Simulation summary

- wurtzite SiGe in P63mc: SCAN mean atomic volume 21.1 A^3/atom